Computed values

Mg$_{2}$AuAlTe$_{4}$ in #121, in the Mg$_{2}$AgAlTe$_{4}$ lattice; PBEsol; G$_{VRH}$ 14.52 GPa; E$_{VRH}$ 39.21 GPa; elastic modulus C$_{11}$ 56.51 GPa; elastic modulus C$_{12}$ 38.06 GPa; elastic modulus C$_{13}$ 37.09 GPa
ZrTaSe$_{2}$Te$_{2}$ in #164; HSE06+D3(BJ) (remark: without LO-TO splitting); maximum zone-center phonon frequency (no LO-TO splitting) 293 1/cm
CaTi2O4-type magnesium aluminium oxide, (001) biaxial strain, ε = +2.4%; HSE06; calculated E$_{g}$ (direct) 6.713 eV
silver(I) hexafluoroantimonate in #225; SCAN+rVV10; conduction-band effective mass 0.58 m_e
orthorhombic MgRbCsI₄ in No. 65; r²SCAN+rVV10 (remark: doubtful: it includes the strain energy of another functional's geometry); E$_{form}$ -1.73 eV atom⁻¹
delta-Pd$_{2}$Al$_{3}$ in #164; BLYP; DOS near E$_{F}$ (about ±0.2 eV) 0.231 states/eV per atom
TiNi$_{5}$As in #123; vdW-DF2; E$_{form}$ -0.30 eV atom⁻¹
PbSnZn$_{2}$Te$_{4}$ in #156; HSE12; calculated E$_{g}$ (direct) 1.522 eV; directionally averaged hole effective mass (harmonic mean) 0.398 m_e; median optical excitation energy 4.279 eV